Calculated properties

crystal & system & method & remark & result \\
\hline
InAlP₂ (space group P-4m2) with 12.5% of the Al atoms replaced by Zn (1.4×10²¹ cm⁻³) & ordered alloy, periodic array of neutral dopants, at the undoped r2SCAN lattice, no spin-orbit coupling & r2SCAN meta-GGA & not checked against measurements & no. of itinerant holes per dopant atom 1 \\
AlP (F-43m) with C on 3.12% of the P sites (7.6×10²⁰ cm⁻³) & periodic array of neutral dopants, at the undoped r2SCAN lattice, no spin-orbit coupling & r2SCAN meta-GGA & not checked against measurements & no. of itinerant holes per dopant atom 1 \\
crystalline BP (F-43m) containing 3.12 Ge_P impurities per hundred P sites (1.3×10²¹ cm⁻³) & periodic array of neutral dopants, at the undoped r2SCAN lattice, no spin-orbit coupling & HSE06 on r²SCAN geometries & not checked against measurements & no. of itinerant holes per dopant atom 1; computed undoped band-gap energy Eg0 1.963 eV \\